r²SCAN predicts that the (11-23) facet of Cu3IrMg2 [R-3m] has a surface energy per unit area of 1.57 J/m^2.
DFT-LDA predicts that the (1 1 -1) facet of Nb5ZrC4 [C2/m] has a surface energy per unit area of 2.91 J/m^2.
r²SCAN predicts that the (2 0 -1) facet of In3AgSr2 [Cm] has a surface energy per unit area of 0.53 J/m^2.
r²SCAN gives the (0 0 1) facet of LaCa5GeSbN2 [Pmmm] a surface energy per unit area of 0.95 J/m^2.
r²SCAN predicts that the (110) surface of Fe4Pd5 [I4/mmm] has a surface energy per unit area of 1.81 J/m^2.
r²SCAN predicts that the (010) surface of RbNbO3 [P-1] has a surface energy per unit area of 0.30 J/m^2.
r²SCAN+rVV10 predicts that the (11-23) facet of ordered HgSe0.2S0.8 [R3m] has a surface energy per unit area of 0.38 J/m^2.
r²SCAN predicts that the (1 1 3) facet of InPd6Nb [P4/mmm] has a surface energy per unit area of 1.69 J/m^2.
r²SCAN+rVV10 predicts that the (201) surface of SnSe2 [I4/mcm] has a surface energy per unit area of 0.32 J/m^2.
DFT-LDA predicts that the (1 0 0) facet of Zn2PtTi [Fm-3m] has a surface energy per unit area of 1.76 J/m^2.
r²SCAN gives the (0 0 1) facet of In2GeTe [I-42d] a surface energy per unit area of 0.60 J/m^2.
r²SCAN gives the (10-11) surface of Zr8O2N [P-3m1] a surface energy per unit area of 1.70 J/m^2.